Q: What does harmonic transition-state theory on rev-vdW-DF2 give for the reaction IrCl(CO)3* → Ir(CO)3* + Cl* on Si-terminated IrSi(011) (axes b < a < c) precovered with 7.6 Cl per nm² (surface cell area 1.57 nm²) (remark: this method missed its lab check on clean surfaces' barriers; the barrier may be far too high, as the path may not begin at the reactant's lowest pose; the layer rearranges into a higher form than its reference, and a lower one may exist; may be too fast, as any rise to the separated fragments isn't counted)?
A: The log10 of the reaction probability per collision from the gas (300 °C, if the layer doesn't block it) is -7.7.

Q: What does harmonic transition-state theory on RPBE//rev-vdW-DF2 give for the dissociation of adsorbed MoOCl₄ into adsorbed MoCl₄ and O on Al-precovered Mo(110) (14.3 Al atoms per nm²) (surface cell area 1.12 nm²) (remark: the saddle has no imaginary mode on a rigid slab; may be too fast, as any rise to the separated fragments isn't counted)?
A: The log10 of the reaction probability per collision from the gas (300 °C) is 0.0.

Task: estimate the harmonic transition-state theory on RPBE//rev-vdW-DF2 result for the reaction TiCpCl3* → TiCl3* + (Cp)* on Si-terminated C54-TiSi2(111) precovered with 13.9 H per nm² (surface cell area 1.36 nm²) (remark: the surface itself rearranges; may include a further rebuilding of the surface; the path may rise further; a lower path may have been missed; only an estimate, as no saddle converged; may be too fast, as any rise to the separated fragments isn't counted).
Answer: log10 of the reaction probability per collision from the gas (300 °C, if the layer doesn't block it) -28.3

Q: What does harmonic transition-state theory on r2SCAN+rVV10//rev-vdW-DF2 give for the dissociation of adsorbed RuCl₄ into adsorbed RuCl₃ and Cl on B-precovered Ru(0001) (23.6 B atoms per nm²) (surface cell area 1.02 nm²) (remark: the same calculation in rev-vdW-DF2 missed its lab check on clean surfaces' barriers; the layer has a lower arrangement that the search missed; the barrier may be far too high, as the path may not begin at the reactant's lowest pose; the layer rearranges into a higher form than its reference, and a lower one may exist; the search may have missed a lower arrangement of the layer; may be too fast, as any rise to the separated fragments isn't counted; may be bound too weakly, as this method favours another spin)?
A: The log10 of the reaction probability per collision from the gas (300 °C) is 0.0.

Q: What does harmonic transition-state theory on optB88-vdW//rev-vdW-DF2 give for the reaction AlH3(N(CH3)3)* → AlH3* + N(CH3)3* on Al/Ir-terminated IrAl(110) precovered with 9.8 F per nm² (surface cell area 1.02 nm²) (remark: the same calculation in rev-vdW-DF2 missed its lab check on clean surfaces' barriers; the layer has a lower arrangement that the search missed; the surface itself rearranges; counts from the reactant's rearranged layer; the search may have missed a lower arrangement of the layer; may include a further rebuilding of the surface; no saddle was found on the path; may be too fast, as any rise to the separated fragments isn't counted)?
A: The log10 of the reaction probability per collision from the gas (300 °C, if the layer doesn't block it) is 0.0.

Task: estimate the harmonic transition-state theory on rev-vdW-DF2 result for the reaction Si2Cl6* → 2 SiCl3* on Si-terminated PtSi(011) (axes b < a < c) precovered with 5.7 Cl per nm² (surface cell area 1.58 nm²) (remark: this method missed its lab check on clean surfaces' barriers; the layer rearranges into a higher form than its reference, and a lower one may exist; a lower path, on which other bonds change too, may exist; may be too fast, as any rise to the separated fragments isn't counted).
Answer: log10 of the reaction probability per collision from the gas (300 °C, if the layer doesn't block it) -35.1

Q: What does harmonic transition-state theory on r2SCAN+rVV10//rev-vdW-DF2 give for the decomposition of SiCl₄* to SiCl₃* + Cl* over silicon-terminated TaSi₂(101̄2) with preadsorbed fluorine (15.7 atoms/nm²) (surface cell area 1.53 nm²) (remark: the same calculation in rev-vdW-DF2 missed its lab check on clean surfaces' barriers; the layer has a lower arrangement that the search missed; the barrier may be far too high, as the path may not begin at the reactant's lowest pose; the surface itself rearranges; counts from the reactant's rearranged layer; the top may be too high, as its layer is in a higher form than the reactant's; the search may have missed a lower arrangement of the layer; may include a further rebuilding of the surface; may be too fast, as any rise to the separated fragments isn't counted)?
A: The log10 of the reaction probability per collision from the gas (300 °C, if the layer doesn't block it) is -19.7.

Q: What does harmonic transition-state theory on rev-vdW-DF2 give for the reaction NiCp(NO)* → Ni(cyclo[CCHCHCHCH])(NO)* + H* on Ni/Si-terminated NiSi(111) precovered with 5.2 CH3 per nm² (surface cell area 1.16 nm²) (remark: this method missed its lab check on clean surfaces' barriers; the barrier may be too high, as the path starts above the reactants' lowest state; the layer rearranges into a higher form than its reference, and a lower one may exist; may be too fast, as any rise to the separated fragments isn't counted)?
A: The log10 of the reaction probability per collision from the gas (300 °C, if the layer doesn't block it) is -13.5.

Task: estimate the harmonic transition-state theory on RPBE//rev-vdW-DF2 result for the reaction ScCp3* → Sc(cyclo[CCHCHCHCH])Cp2* + H* on Al/Sc-terminated Al3Sc(111) precovered with 6.9 CH3 per nm² (surface cell area 2.03 nm²) (remark: the surface itself rearranges; the layer rearranges into a higher form than its reference, and a lower one may exist; may be too fast, as any rise to the separated fragments isn't counted).
Answer: log10 of the reaction probability per collision from the gas (300 °C, if the layer doesn't block it) -28.4

Task: estimate the harmonic transition-state theory on r2SCAN+rVV10//rev-vdW-DF2 result for the reaction HI* → H* + I* on Ru/Si-terminated CsCl-type RuSi(110) precovered with 5.1 I per nm² (surface cell area 0.97 nm²) (remark: the same calculation in rev-vdW-DF2 missed its lab check on clean surfaces' barriers; any barrier to entering the layer is left out).
Answer: log10 of the reaction probability per collision from the gas (300 °C, if the layer doesn't block it) -0.3

Q: What does harmonic transition-state theory on RPBE//rev-vdW-DF2 give for the splitting of AlH(CH₃)₂* into AlH(CH₃)* and CH₃* on the aluminum-terminated (110) face of Al₃Ti already carrying 10.0 adsorbed chlorine atoms per square nanometer (surface cell area 1.4 nm²) (remark: the layer has a lower arrangement that the search missed; the surface itself rearranges; may include a further rebuilding of the surface; any barrier to entering the layer is left out; only an estimate, as no saddle converged)?
A: The log10 of the reaction probability per collision from the gas (300 °C, if the layer doesn't block it) is -16.4.

Task: estimate the harmonic transition-state theory on r2SCAN+rVV10//rev-vdW-DF2 result for the reaction Ir(EtCp)(cod)* → Ir(cyclo[C(CHCH3)CHCHCHCH])(cod)* + H* on Ir(211) precovered with 5.5 H per nm² (1.82 nm² cell, cod: 1,5-cyclooctadiene) (remark: the same calculation in rev-vdW-DF2 missed its lab check on clean surfaces' barriers; any barrier to entering the layer is left out; may be too fast, as any rise to the separated fragments isn't counted).
Answer: log10 of the reaction probability per collision from the gas (300 °C, if the layer doesn't block it) 0.0